DFT results

InTlNa2Br4 (P2/m, #10) by N12 => calculated band gap 2.6 eV
NiCoRuW (Pmmm, #47) by PBEsol+SOC => density of states within about 0.2 eV of the Fermi level 0.699 states/eV per atom, largest spin moment on one atom 0.600 μB, largest orbital moment on one atom, in size 0.036 μB
GaKSi (P6_3/mmc, #194) by HSE12s => calculated smallest direct gap 0.963 eV
NbTaHf2Ge2 (Immm, #71), +4.5% shear strain between [001] and [010] by PET-OMAD-S (machine-learned potential) => energy relative to the unstrained cell 6.892 meV/atom, shear stress 2.797 GPa
CdPb4STe4 (R-3m, #166) by PET-OMAD-S (machine-learned potential) => elastic constant C44 27.05 GPa, Poisson's ratio (Hill average) 0.335, longitudinal speed of sound in a polycrystal 2.875 km/s, transverse speed of sound in a polycrystal 1.431 km/s, elastic Debye temperature 153.1 K
AlCa (Cmcm, #63) by hybrid DFT (HSE06) => calculated band gap 0.0 eV
Sr4SSe3 (R-3m) by DFT (r2SCAN) => static permittivity 10
NbSi2C3 (P63mc) by DFT-PBEsol => bulk modulus 208 GPa
B2CS (I-42d, #122) by DFT-PBEsol => elastic Debye temperature 1325 K
AlMoMn (P4/nmm, #129) by WC => density of states within about 0.2 eV of the Fermi level 0.835 states/eV per atom
HgCu2SiSeTe3 (Cm, #8), -3.6% uniaxial strain along [100] by DFT-PBEsol => energy relative to the unstrained cell 6.570 meV/atom, uniaxial stress, positive in tension -2.261 GPa
TiSiC2 (P3m1, #156), at 6 GPa by hybrid DFT (HSE06) => calculated band gap 1.7 eV
Ni2AlRu3 (P3m1, #156) by r2SCAN+rVV10 => calculated band gap 0.0 eV
W2N (P63/mmc), +1.5% biaxial strain in the (10-10) plane by DFT (r2SCAN) => lattice constant c 10.48 Å, density 17.16 g/cm³, mean distance to the nearest neighbour 2.181 Å, shortest distance from N to its first shell of neighbours 2.181 Å, longest distance from N to its first shell of neighbours 2.197 Å, strain normal to the (10-10) plane -1.373 % [experiment: unstrained W2N (cubic, Fm-3m): density = 17.8 g/cm³ (298 K)]
delta′-NbN (P63/mmc), -1.5% uniaxial strain along [1-100] by HISS => calculated band gap 0.0 eV [experiment: unstrained NbN (δ, cubic, Fm-3m): band gap = 0 eV (a metal, no gap)]
Si2C3 (C2/m, #12) by hybrid DFT (HSE06) => energy of formation 0.6 eV per atom